First-principles data

Cu2Au [I4/mmm, #139] | hybrid DFT (HSE06) | density of states within about 0.4 eV of the Fermi level: 0.231 states/eV per atom
ordered Hf2Sn0.5Ge0.5 (101) [P4/mcc, #124], 4.2 Å thick layer | DFT (PBEsol) | surface energy: 1.85 J/m²
Ga5InSr3Ba2 [P-6m2, #187], Sc incorporated on the Sr sublattice (14-fold site), site fraction 1/12 | hybrid DFT (HSE06) | density of states within about 0.4 eV of the Fermi level: 0.490 states/eV per atom
Ni5CoFe2 [Cmmm, #65] | DFT (LDA) (remark: doubtful: it includes the strain energy of another functional's geometry) | energy of mixing from Co3Ni5 and Fe3Ni5 in the Cmmm structure: -36.75 meV/atom
Mn7Nb6 (10-11) [R-3m, #166], 4.1 Å thick layer | DFT (PBEsol) | density of states within about 0.2 eV of the Fermi level: 1.277 states/eV per atom
YSb4Te7 [P-3m1, #164], Pb incorporated on the Sb sublattice (3-fold site), site fraction 1/12 | r2SCAN+rVV10 | density of states within about 0.4 eV of the Fermi level: 0.341 states/eV per atom
Rb2TiCl4Br2 [I4/mmm] | DFT (r2SCAN) (remark: doubtful) | hole mass (harmonic mean over directions): 1.373 m_e
Al2GeO5 (001) [Cmcm, #63], 14.2 Å thick layer | WC (remark: doubtful: it includes the strain energy of another functional's geometry) | surface energy: 1.77 J/m²